First-principles data

Q: What does HSE06 give for a N–B defect pair (N_C–B_C) in diamond (carbon) (charge -1, spin 1/2, about Cs symmetry, nucleus: C with 4 C at 1.53 to 1.54 Å, 3.74 Å from the atom with the most spin, mean of 2 alike)?
A: The isotropic ¹³C hyperfine coupling a is 12.9 MHz, the axial ¹³C hyperfine coupling b (A∥ = a + 2b) is 1.04 MHz, the net spin on the atom (in its Voronoi cell) is 0.009 electrons, the net s spin on the atom (in its PAW sphere) is 0.002 electrons and the net p spin on the atom (in its PAW sphere) is 0.004 electrons.

Q: What does r2SCAN give for a Ga atom (bonded to 5 O at 1.86 to 2.14 Å) in amorphous indium-gallium oxide (1:5 In:Ga) (pristine structure from quench run 6) (remark: such values missed their lab check; a learned potential made the glass)?
A: The quadrupole coupling C_Q of ⁷¹Ga is -16.0 MHz and the field-gradient asymmetry η is 0.83.

Task: estimate the ωB97M-V//ωB97X-D3(BJ) result for the gas-phase ligand-exchange reaction ZrF4 + SiCl4 → ZrClF3 + SiCl3F (remark: not checked against measurements; part of the path wasn't followed, so the barrier may be higher).
Answer: transition-state enthalpy at 298 K (relative to the separated reactants, singlet path) 43.1 kJ/mol

Q: What does r2SCAN give for a substitutional Sb impurity at the N site (Sb_N) in Ta4N5 (I4/m) (energetically preferred site among the inequivalent ones)?
A: The Bader charge of Sb is 0.03 e, the magnetic moment of Sb is 0 μB, the relaxation volume is 12.8 Å³, the shortest Sb-N distance is 2.37 Å and the shortest Sb-Ta distance is 2.62 Å.

Task: estimate the G0W0@ωB97X-D3(BJ)//ωB97X-D3(BJ) result for gaseous CH2FCF2 (name: 1,1,2-trifluoroethyl radical) (remark: not checked against measurements).
Answer: binding energy of occupied level 1 (counted from the highest, with levels of like energy grouped) 10.0 eV, binding energy of occupied level 2 (counted from the highest, with levels of like energy grouped) 14.0 eV, binding energy of occupied level 3 (counted from the highest, with levels of like energy grouped) 14.2 eV, binding energy of occupied level 4 (counted from the highest, with levels of like energy grouped) 16.0 eV, binding energy of occupied level 5 (counted from the highest, with levels of like energy grouped) 16.4 eV and binding energy of occupied level 6 (counted from the highest, with levels of like energy grouped) 16.7 eV

Task: estimate the r2SCAN result for ZrN (zirconium mononitride) (Fm-3m) (under [100] uniaxial compressive stress) (remark: past the first instability in r2SCAN).
Answer: transverse strain (perpendicular to the load and to [010], at 23.5% compressive strain) 9.8 %, transverse strain (perpendicular to the load and to [010], at 24% compressive strain) 10.8 %, transverse strain (perpendicular to the load and to [010], at 24.7% compressive strain) 12.0 % and transverse strain (perpendicular to the load and to [010], at 25% compressive strain) 13.6 %

Task: estimate the HSE06 result for V_O near the a-La2O3/a-SiO2 interface (3.1 Å from interface 1 in a-La2O3, coordinated by 4 La) (remark: one site in one model; the glass itself may hold the carrier; a lower structure may be missing; this method missed its lab check).
Answer: vertical level above valence band of amorphous La2O3 (charge +2 to +1) 4.74 eV, relaxation energy after the vertical transition (charge +2 to +1) 0.93 eV, vertical level above valence band of amorphous La2O3 (charge +1 to +2) 2.80 eV, relaxation energy after the vertical transition (charge +1 to +2) 1.01 eV and mass-weighted displacement ΔQ between the charge states (+2/+1) 3.7 amu^½ Å

Task: estimate the LAK ΔSCF on r2SCAN geometries result for a Hf atom (bonded to 5 O at 1.99 to 2.25 Å, 1 F at 2.11 Å and 1 Pt at 3.20 Å; bonded to the added F; 3.0 Å into the monoclinic HfO2(010) from the electrode's outer plane) at F on O's site (2.4 Å into the monoclinic HfO2(010) from the electrode's outer plane) in a stack of monoclinic HfO2(010) between Pt(111) electrodes (remark: atoms' shifts narrowly missed their lab check; one small model of the interface; the oxide's binding energies are probably too high).
Answer: difference of the Hf 4f binding energy from that of gaseous HfF4 (the solid's counted from the Fermi level, and the gas's from the vacuum level) -8.66 eV

Task: estimate the r2SCAN+rVV10 result for Ruddlesden-Popper Sr4Ti3O10 with 4 Ba for Sr in 2 formula units (lowest arrangement found, stress-free, space group Fmm2) (remark: not checked against measurements).
Answer: mean bond length of Sr 2.654 Å, shortest bond of Sr 2.467 Å, effective coordination number of Sr 8.4, largest displacement of Sr from its ideal site 0.05 Å, mean bond length of Ba 2.816 Å and shortest bond of Ba 2.766 Å

Q: What does r2SCAN give for a C-vacancy complex (V_Ge–C_Ge) in Ge (germanium) (at the measured lattice, charge -3, C3v symmetry, local vibrational mode: the only one, 2-fold degenerate) (remark: a nearby empty level may soften the modes too much)?
A: The harmonic wavenumber is 634 cm-1, the harmonic wavenumber (64-site cell, one k-point) is 629 cm-1 and the harmonic wavenumber (¹³C in place of ¹²C at the defect's C) is 610 cm-1.

Q: What does HSE06 give for a Zn–Sn defect pair (Zn_Ga–Sn_Ga) in β-gallia (C2/m) (charge +1, spin 1/2, on the Ga site with 4 O at a mean 1.84 Å and the Ga site with 6 O at a mean 2.00 Å, about Cs symmetry, nucleus: Ga with 4 O at 1.83 to 1.87 Å, 4.44 Å from the atom with the most spin, mean of 2 alike) (remark: the isotropic part lacks core polarization)?
A: The isotropic ⁶⁹Ga hyperfine coupling a is -3.33 MHz and the axial ⁶⁹Ga hyperfine coupling b (A∥ = a + 2b) is 0.76 MHz.

Task: estimate the r2SCAN result for oxygen interstitial defect in a-Ga-Zn-O, Ga/Zn = 1/2 (site adopting a peroxide structure at charge 0, where one O sits 1.94 and 1.94 Å from two Ga and the other 2.05 and 2.06 Å from two Zn, electron chemical potential at the CBM, energies relative to ½O2) (remark: a learned potential made the glass; not checked against measurements, and a related check on crystals missed; one site in one model; a lower form exists; includes a lasting rearrangement of the glass).
Answer: formation energy (charge -2) -1.79 eV

Q: What does RPBE//r2SCAN+rVV10 give for the reaction O-H* + Ga(NMe2)3 → O-Ga(NMe2)2* + HNMe2 (first ligand exchange) on hydroxylated α-Al2O3(0001) (15.3 bridging OH nm⁻²) (A_cell = 1.37 nm²) (remark: not checked against measurements; other bonds change too)?
A: The reaction energy (from the separated reactants to the separated products) is 0.18 eV, the reaction energy (from the separated reactants to the adsorbed products, before desorption) is 0.66 eV and the desorption energy of the gaseous product is -0.48 eV.

Q: What does PBEsol ΔSCF on HSE06 geometries give for an Al atom (bonded to 4 O at 1.73 to 1.86 Å; 4.3 Å from the defect's centre; 3.2 Å into the amorphous Al2O3 from the interface) at a Si dangling bond (backed by two Si and one O) (charge -1; 0.6 Å into the Si from the interface) in a stack of Al2O3 on (001)-oriented Si (remark: atoms' shifts narrowly missed their lab check; one small model of the interface; the frozen core made Al's shifts 12% off in test molecules)?
A: The core-level Al 2p binding-energy shift (relative to the mean line inside the amorphous Al2O3 without the defect) is -0.81 eV, the initial-state part of the Al 2p shift (relative to the mean line inside the amorphous Al2O3 without the defect) is -0.66 eV and the final-state (screening) part of the Al 2p shift (relative to the mean line inside the amorphous Al2O3 without the defect) is -0.15 eV.

Task: estimate the RPBE//rev-vdW-DF2 result for HF* decomposition into F* and H* on the Si-terminated (112) surface of the tetragonal polymorph of WSi2 precovered with 16.9 F atoms per nm² (slab cell with a surface area of 1.24 nm²) (remark: the layer has a lower arrangement that the search missed; the surface itself rearranges; may include a further rebuilding of the surface).
Answer: energy of the transition state relative to the gas-phase reactant 1.44 eV and energy of the transition state less that on the clean surface, both relative to the gas 1.03 eV

Task: estimate the PBEsol on HSE06 geometries result for B on Al's site next to Sc on Al's site in wurtzite AlN (P63mc) (charge -1, spin 1/2, about C1 symmetry, nucleus: Al with 4 N at 1.88 to 1.90 Å, 5.31 Å from the atom with the most spin) (remark: the sign means little, as η is near 1).
Answer: quadrupole coupling eQVzz/h of ²⁷Al 1.88 MHz

Q: What does PBEsol ΔSCF on r2SCAN+rVV10 geometries give for a surface O atom (bonded to H and Ga, and to Al of the adsorbate; level with the adsorbate-free surface's top heavy atom) beside the adsorbed product of the step O-H* + AlMe3 → O-AlMe2* + CH4 on GaAs(110) with coadsorbed OH and H, one on each first-layer Ga and As atom, respectively (adsorbate coverage of 0.74 per nm²) (remark: its lab check passed, but had no case like this; the surface is metastable, as it has a lower form; the product may have lower forms)?
A: The core-level O 1s binding energy (from the vacuum level of the adsorbate-free surface, calibrated to one measured line) is 537.02 eV.

Task: estimate the DD-PBE0 result for hydrogen interstitial defect in a-In-W-O, In/W = 14/1 (E_F at CBM, ½H2 as reference state, 156-atom structure no. 4) (remark: a learned potential made the glass; the activation energy is too high, to judge by measurements on In-Ga-Zn oxides).
Answer: lowest formation energy plus long-range migration barrier (charge +1) -0.05 eV

Task: estimate the DD-RSH-CAM result for interstitial W (W_i) in normal spinel magnesium aluminum oxide (remark: a lower state may be missing; this method missed its lab check on levels).
Answer: zero phonon line (electron capture at charge +4) 5.41 eV, relaxation energy (electron capture at charge +4) 1.28 eV, mean phonon energy (electron capture at charge +4) 94 meV, lower bound on the Huang Rhys factor (electron capture at charge +4) 13.7, classical barrier to nonradiative capture (electron capture at charge +4) 3.33 eV and emission peak if radiative (electron capture at charge +4) 4.13 eV

Task: estimate the PW6B95-D3(BJ)//ωB97X-D3(BJ) result for the vapor-phase oxidative addition (OA) step Mo(CH2CHCHCH2)2 + SiH4 → MoH(CH2CHCHCH2)2(SiH3) (remark: the same calculation in ωB97M-V missed its lab check on activation energies; a lower saddle may exist; part of the path wasn't followed, so the barrier may be higher).
Answer: transition-state enthalpy at 298 K (relative to the separated reactants, triplet path) -15.4 kJ/mol

Q: What does RPBE//rev-vdW-DF2 give for dissociation of adsorbed SiH3CH3 into adsorbed CH3 and SiH3 on the Si-terminated (112) surface of tetragonal MoSi2 carrying 4.0 PF3 per nm² (slab cell with a surface area of 1.24 nm²) (remark: the surface itself rearranges; the layer rearranges into a lower form than its reference; the layer has a lower arrangement that the search missed; counts from the reactant's rearranged layer; the top may be too high, as its layer is in a higher form than the reactant's; the search may have missed a lower arrangement of the layer; only an estimate, as no saddle converged; the reactant is unbound in this method, so this means little)?
A: The activation barrier from the adsorbed reactant is 1.86 eV.

Task: estimate the r2SCAN ΔSCF on r2SCAN+rVV10 geometries result for a C atom (in C5O5W; bonded to O and W; one of 5 alike) of the adsorbed product of the step W(CO)6 → W(CO)5* + CO* on bare TiN(100) surface (adsorbate coverage of 0.86 per nm²) (remark: its lab check passed, but had no case like this; the program warned about the relaxation's electronic state; the product may have lower forms).
Answer: core-level C 1s binding energy (from the Fermi level, calibrated to one measured line) 285.77 eV

Q: What does PBEsol on r2SCAN geometries give for substitutional silver on an tantalum site in a-Ta4N (site-averaged) (remark: not checked against measurements; a learned potential made the glass; only 2 sites gave a value; sites were chosen for an easy hop of the host's atom)?
A: The binding energy to a neighbouring Ta vacancy (positive if they attract) is 0.05 eV.

Q: What does PBEsol give for Ag diffusion along the coincidence interface of Cu(111) with N-terminated wurtzite AlN(000-1) (13:9 lattice match, 13.9° rotation, strains of -2.2% and -2.2% in AlN) (remark: the same calculation in r2SCAN missed its lab check; an idealized interface; the cell's two interfaces act on each other across the thin layer)?
A: The energy of the substitutional Ag above the most stable state of Ag there is 0.04 eV, the energy of the pair of substitutional Ag and a vacancy on Cu sites above the most stable state of Ag there is 0.47 eV and the energy of the Ag interstitial or interstitialcy above the most stable state of Ag there is 0.00 eV.

Q: What does r2SCAN give for interstitial Au (Au_i) in Zn4SeS3 (P-43m) (chemically ordered alloy)?
A: The Bader charge of the Au atom (defect charge +1) is 0.03 e and the Bader charge of the Au atom (defect charge -1) is -0.50 e.

Q: What does r2SCAN give for interstitial O at the Σ3 (111)[1-10] symmetric tilt grain boundary in CsCl-type IrAl (one solute atom per 0.62 nm²) (remark: not checked against measurements; the fracture surfaces are metastable; the host has moments that may be an artifact)?
A: The Rice-Wang change in the work of separation per solute atom (negative if embrittling) (solute at its most stable site on either fracture surface) is -1.05 eV and the change in the work of separation per area (solute at its most stable site on either fracture surface) is -0.27 J/m².

Task: estimate the harmonic transition-state theory on RPBE//rev-vdW-DF2 result for SiH(CH3)3(a) → SiH(CH3)2(a) + CH3(a) on bromine-precovered molybdenum (110) at 5.3 Br nm⁻² (slab cell with a surface area of 1.12 nm²) (remark: the layer rearranges into a higher form than its reference, and a lower one may exist; any barrier to entering the layer is left out; only an estimate, as no saddle converged; may be too fast, as any rise to the separated fragments isn't counted).
Answer: log10 of the reaction probability per collision from the gas (300 °C, if the layer doesn't block it) -22.9

Task: estimate the r2SCAN result for an excess argon atom in a-TiSi (in one cell, at the highest saddle of the easiest endless path, with nearby atoms Ti 2.34, Ti 2.40, Ti 2.45, Si 2.68 Å away) (remark: a learned potential made the glass; no mode is imaginary here, as the unstable one also moves the host).
Answer: vibrational frequency of Ar in the fixed host (lowest of three modes) 33 cm⁻¹, vibrational frequency of Ar in the fixed host (middle of three modes) 234 cm⁻¹ and vibrational frequency of Ar in the fixed host (highest of three modes) 327 cm⁻¹

Task: estimate the HSE06-D3(BJ)//r2SCAN+rVV10 result for the reaction N-H* + SiH3(NiPr2) → N-SiH3* + HNiPr2 (first ligand exchange) on Si(100)-(2×1) fully terminated by H–Si–Si–NH2 dimers, all oriented the same way along the row (A_cell = 1.18 nm²) (remark: r2SCAN+rVV10 missed its lab check on barriers).
Answer: activation barrier (from the adsorbed state) 0.82 eV, transition-state energy (relative to the separated reactants) 0.31 eV, reverse barrier (from the adsorbed products) 1.28 eV and overall barrier (largest rise from any state to a later one, desorption included) 0.82 eV

Task: estimate the PBEsol result for a single Ta adatom on monolayer h-BN under 3% of biaxial tension (remark: the same calculation in r2SCAN+rVV10 missed its lab check on barriers).
Answer: hopping diffusion barrier in the easiest direction 0.387 eV

Q: What does ωB97M-V//ωB97X-D3(BJ) give for the associated product pair Pt(acac)Cl + BCl2OC(CH3)(CHC(CH3)(O)) of the gas-phase ligand exchange between Pt(acac)2 and BCl3 (singlet; acac: acetylacetonate) (remark: not checked against measurements)?
A: The enthalpy at 298 K relative to the separated reactants is -142.1 kJ/mol.

Task: estimate the r2SCAN with half a core hole result for an O atom (neighbours Ga at 1.95 Å (which has 6 O), Ga at 1.96 Å (5 O), In at 2.14 Å (6 O), Ga at 2.27 Å (5 O)) in amorphous In-Ga oxide (In:Ga = 2:1) (defect-free, quenched sample 2, 1 eV broadening, energy scale calibrated to ZnO's measured peak) (remark: such values missed their lab check; a learned potential made the glass).
Answer: onset of the O K-edge absorption (where the cross-section reaches 0.25 Mb) 531.84 eV, centroid of the O K-edge absorption (over 528 to 548 eV) 539.23 eV, peak energy of the O K-edge absorption (1st of 3 peaks) 533.1 eV, peak energy of the O K-edge absorption (2nd of 3 peaks) 534.9 eV and peak energy of the O K-edge absorption (3rd of 3 peaks) 540.7 eV